Computed values

Formula  Space group  Theory  Result
In₂Pd₈Se  P4/mmm, No. 123  r²SCAN  number of electrons in occupied 4d states per Pd atom 9.3; centroid of the occupied Pd 4d PDOS (EF = 0) -2.76 eV; number of electrons in occupied 5s states per In atom 1.1; centroid of the occupied In 5s PDOS (EF = 0) -6.03 eV; number of electrons in occupied 5p states per In atom 1.9; centroid of the occupied In 5p PDOS (EF = 0) -3.74 eV
Ca₂GaGe₄Pt₃  P-4m2, No. 115  r²SCAN  number of electrons in occupied 4s states per Ge atom 1.5; centroid of the occupied Ge 4s PDOS (EF = 0) -9.12 eV; number of electrons in occupied 4p states per Ge atom 3.0; centroid of the occupied Ge 4p PDOS (EF = 0) -3.79 eV
BiTa3O9  P21/m  r²SCAN  number of electrons in occupied 2p states per O atom 4.9; normalized first moment of the occupied O 2p projected density of states about the VBM -2.56 eV
CoPt₂Rh  Cmmm, No. 65  r²SCAN  number of electrons in occupied 3d states per Co atom 7.6; centroid of the occupied Co 3d PDOS (EF = 0) -2.76 eV; number of electrons in occupied 4d states per Rh atom 8.2; centroid of the occupied Rh 4d PDOS (EF = 0) -2.91 eV; number of electrons in occupied 5d states per Pt atom 8.9; centroid of the occupied Pt 5d PDOS (EF = 0) -3.83 eV
Sc3FeSn3  C2/m  r²SCAN  number of electrons in occupied 5p states per Sn atom 3.2; centroid of the occupied Sn 5p PDOS (EF = 0) -2.72 eV
Cs₂P₃Se₆  P2₁/c, No. 14  r2SCAN+rVV10  number of electrons in occupied 5p states per Cs atom 6.0; normalized first moment of the occupied Cs 5p projected density of states about the VBM -7.56 eV; number of electrons in occupied 3p states per P atom 3.1; number of electrons in occupied 4p states per Se atom 4.5; normalized first moment of the occupied Se 4p projected density of states about the VBM -2.01 eV
Cu₂MnS₈Sn₃  R-3m, No. 166  r²SCAN  number of electrons in occupied 3d states per Cu atom 9.7; centroid of the occupied Cu 3d PDOS (EF = 0) -2.15 eV; number of electrons in occupied 3d states per Mn atom 5.3; centroid of the occupied Mn 3d PDOS (EF = 0) -3.06 eV; number of electrons in occupied 5s states per Sn atom 1.2; centroid of the occupied Sn 5s PDOS (EF = 0) -8.88 eV
La6Ru2Ge  C2/c  r²SCAN  number of electrons in occupied 5d states per La atom 2.2; centroid of the occupied La 5d PDOS (EF = 0) -1.60 eV; number of electrons in occupied 4f states per La atom 0.2; centroid of the occupied La 4f PDOS (EF = 0) -1.47 eV; number of electrons in occupied 4d states per Ru atom 7.3; centroid of the occupied Ru 4d PDOS (EF = 0) -2.09 eV